Simulation summary

Crystal	Space group	System	Functional	Remark	Result
trigonal niobium sulfide (NbS)	P3m1, no. 156	substitutional cerium impurity at the niobium site (CeNb), substitution level 1/18	r²SCAN	-	density of states within about 0.4 eV of the Fermi energy 0.668 states/eV per atom
monoclinic Ni-Au-In compound Ni₄Au₃In₃	P2/m, no. 10	-	PBEsol	-	density of states within about 0.4 eV of the Fermi energy 0.621 states/eV per atom
tetragonal La-Rh-Ga compound LaRhGa₃	I4mm, no. 107	-	HSE06	-	density of states within about 0.4 eV of the Fermi energy 0.468 states/eV per atom
Co3Te4	R-3m	-	SOGGA	-	density of states within about 0.4 eV of the Fermi energy 0.930 states/eV per atom; spin polarization around the Fermi energy -25.79 %; maximum local spin moment 0.744 μ_B
tetragonal Nb-Sn compound Nb₄Sn₃	I4/mmm, no. 139	neutral tin-on-niobium antisite (SnNb) (14-fold site), 35-site supercell	HISS	-	density of states within about 0.4 eV of the Fermi energy 0.360 states/eV per atom
tetragonal V-Ni-Al compound VNi₂Al₃	P4/mmm, no. 123	neutral nitrogen interstitial (Nᵢ), 24-site supercell	LAK	-	density of states within about 0.4 eV of the Fermi energy 0.456 states/eV per atom
orthorhombic Mg-Zr compound MgZr₃	Pmmn, no. 59	neutral missing magnesium atom (VMg), 32-site supercell	HSE06	-	density of states within about 0.4 eV of the Fermi energy 0.860 states/eV per atom
Hf2GaC	R-3m	-	HISS	-	density of states within about 0.4 eV of the Fermi energy 0.223 states/eV per atom
A15 V₃Ge	-	substitutional molybdenum impurity at the vanadium site (Mo_{V}), x_Mo = 16.7%	LDA (VWN)	-	density of states within about 0.4 eV of the Fermi energy 1.139 states/eV per atom
triclinic GaIn₅N₄As₂	P1, no. 1	substitutional phosphorus impurity at the arsenic site (PAs) (next to 1 Ga and 3 In), substitution level 1/4	r²SCAN	-	density of states within about 0.4 eV of the Fermi energy 0.057 states/eV per atom
Pd2SeS3	P21	-	HSE06	-	density of states within about 0.4 eV of the Fermi energy 0.018 states/eV per atom
monoclinic Si₅C	P2/m, no. 10	substitutional gallium impurity at the silicon site (GaSi) (site 3 of 5), substitution level 1/20	HSE06	doubtful: the cell isn't fully relaxed	density of states within about 0.4 eV of the Fermi energy 0.117 states/eV per atom
orthorhombic titanium nitride (Ti₄N)	Cmmm, no. 65	neutral missing titanium atom (VTi) (15-fold site), 30-site supercell	HSE12s	-	density of states within about 0.4 eV of the Fermi energy 0.594 states/eV per atom
Fe2Bi5O12	P-1	Se substituting for O (site 3 of 4), 1 in 24	MS1	not the ground state; doubtful: the cells may differ in a second way, such as a distortion that only some of them made, so their differences needn't come from the stated change	density of states within about 0.4 eV of the Fermi energy 0.146 states/eV per atom; spin polarization around the Fermi energy -22.77 %; maximum local spin moment 3.210 μ_B
tetragonal Sc-Pd-Ni compound Sc₃Pd₂Ni	P4/mmm, no. 123	neutral oxygen interstitial (Oᵢ), 24-site supercell	PBEsol	-	density of states within about 0.4 eV of the Fermi energy 0.649 states/eV per atom
tetragonal Fe-Zn-Al compound Fe₂ZnAl	P4/mmm, no. 123	substitutional silicon impurity at the aluminum site (SiAl), substitution level 1/8	r²SCAN	-	density of states within about 0.4 eV of the Fermi energy 0.562 states/eV per atom; spin polarization around the Fermi energy -40.17 %; net spin magnetic moment per cell 36.35 μ_B; maximum local spin moment 2.428 μ_B
orthorhombic calcium copper oxide (Ca₂CuO₃)	Immm, no. 71	-	PBEsol	-	density of states within about 0.4 eV of the Fermi energy 0.129 states/eV per atom
tetragonal Nb-V-Pt compound Nb₆VPt	I4/mmm, no. 139	neutral vanadium-on-niobium antisite (next to 12 Nb, 1 Pt and 1 V), 32-site supercell	PBEsol	-	density of states within about 0.4 eV of the Fermi energy 0.941 states/eV per atom
monoclinic Y-Zn-Ga compound Y₃Zn₂Ga₄	C2/m, no. 12	substitutional zirconium impurity at the yttrium site (ZrY) (site 2 of 2), substitution level 1/9	r²SCAN+SOC	-	density of states within about 0.4 eV of the Fermi energy 0.439 states/eV per atom
L12 AuAg3	Pm-3m	-	PBEsol	-	density of states within about 0.4 eV of the Fermi energy 0.271 states/eV per atom
Cr4SnSe8	F-43m	neutral Cr vacancy, 26-atom cell	PBEsol	-	density of states within about 0.4 eV of the Fermi energy 0.317 states/eV per atom; spin polarization around the Fermi energy 70.81 %; net spin magnetic moment per cell 17.32 μ_B; maximum local spin moment 2.791 μ_B
tetragonal scandium tin antimonide (Sc₅Sn₂Sb)	I4/mcm, no. 140	-	HSE06	-	density of states within about 0.4 eV of the Fermi energy 0.836 states/eV per atom
trigonal Ta-Ni-Ga compound TaNiGa	P31m, no. 157	substitutional tin impurity at the gallium site (SnGa), substitution level 1/9	HISS	-	density of states within about 0.4 eV of the Fermi energy 0.322 states/eV per atom
Hf2Ti2GeSi7	C2	-	HSE06	-	density of states within about 0.4 eV of the Fermi energy 0.261 states/eV per atom
monoclinic Co₂Nb₂TiHfSi₄	Cm, no. 8	-	BEEF-vdW	-	density of states within about 0.4 eV of the Fermi energy 0.635 states/eV per atom; alloy formation enthalpy from the C2/m parent compounds HfNbCoSi₂ and TiNbCoSi₂ 3.791 meV/atom
tetragonal hafnium vanadium platinum nitride (Hf₂VPtN)	P4/mmm, no. 123	-	LDA	-	density of states within about 0.4 eV of the Fermi energy 0.725 states/eV per atom
Ta2Pd9Zn	P4/mmm	-	r²SCAN	doubtful	density of states within about 0.4 eV of the Fermi energy 0.450 states/eV per atom
Mn3CoAl4	P4/mmm	Ge substituting for Al (12-fold site), 1 in 16	LDA (VWN)	-	density of states within about 0.4 eV of the Fermi energy 0.573 states/eV per atom; spin polarization around the Fermi energy -29.47 %; net spin magnetic moment per cell 27.62 μ_B; maximum local spin moment 2.322 μ_B
tetragonal Ru-In compound RuIn₂	P4/mmm, no. 123	substitutional cadmium impurity at the indium site (CdIn), substitution level 1/16	LDA	-	density of states within about 0.4 eV of the Fermi energy 0.483 states/eV per atom
orthorhombic calcium zinc antimonide (Ca₅Zn₂Sb)	Fmmm, no. 69	neutral missing antimony atom (VSb), 32-site supercell	HSE06	-	density of states within about 0.4 eV of the Fermi energy 0.698 states/eV per atom
hexagonal Mg-Sc-Ni compound Mg₂Sc₃Ni₃	P6₃/mcm, no. 193	-	r²SCAN	-	density of states within about 0.4 eV of the Fermi energy 0.756 states/eV per atom
trigonal WTaSe₃Te	P3m1, no. 156	-	optB86b-vdW	-	density of states within about 0.4 eV of the Fermi energy 0.426 states/eV per atom